Calculated properties

Q: What does optB88-vdW give for hexagonal TlLaSe2 [P63/mmc] (remark: doubtful: it includes the strain energy of another functional's geometry)?
A: The heat of formation is -1.56 eV per atom.

Q: What does r²SCAN+D3(BJ) give for trigonal BTeF [P3m1]?
A: The heat of formation is -1.10 eV per atom.